Simulation summary

1. α-cristobalite SiO2(101) with a single-silanol density of 4.9 nm⁻², band of the Si-O stretch of OH bonded to Si (mixed with the motion of the slab's own bonds; the higher in wavenumber of 2 such; one mode per cell) at the reacting site after the step O-HfCl3* + H2O2 → O-HfCl2(OOH)* + HCl (earlier: HfCl4 binds at O-H and loses Cl as HCl), 1.6 nm² supercell: rev-vdW-DF2 (remark: such values missed their lab check in r2SCAN+rVV10; the product may have lower forms) harmonic wavenumber 960 1/cm